Computed values

Crystal; Functional; Work of separation [J/m²]; Shortest distance across [Å]; Interface dipole [eV]
cubic Rb2Te(110) covered by rhombohedral NaTmS2(10-14); r²SCAN+rVV10; 0.34; 3.13; 0.62